| Crystal | Symmetry | System | Method | Result |
|---|---|---|---|---|
| MgO | - | sheet | HSEsol | theoretical band-gap energy 4.4 eV |
| CN4Ti5 | #87 | +1.6% (001) biaxial strain | GFN1-xTB (tight binding) | elastic strain energy 6.191 meV atom⁻¹; average in-plane stress (σ_xx + σ_yy)/2 (tensile > 0) 5.926 GPa |
| GaN2Sc | #8 | -2.25% (001) biaxial strain | DFT-LDA | volume 12 Å^3/atom |
| Fe2Mn9Pt | #123 | ε_[100] = +1.5%, uniaxial | DFT-LDA | unit cell dimension c 10.26 Å; D_calc 10.60 g/cm³; mean NN distance 2.399 Å; minimum distance from Fe to its nearest neighbors 2.368 Å; largest Fe–ligand distance in the first coordination shell 2.473 Å; strain averaged over the two transverse directions -0.493 % |